First-principles data

formula	case	method	remark	bond length Br-Hf (to the surface) [Å]	shortest hydrogen-bond length from H to its acceptor (accepted from O) [Å]	height above the adsorbate-free surface's top heavy atom [Å]
(-111) face of monoclinic-phase HfO2 hydroxylated to 2.3 terminal and 2.3 bridging OH nm⁻² with 2.3 coadsorbed H2O nm⁻²	Br atom (bonded to Hf of the surface; accepting 2 H bonds from O) of reacted HBr (split into Br (on Hf) and H (on O)), surface coverage 0.76 nm⁻²	r2SCAN+rVV10	other products may be lower	2.79	2.45	0.8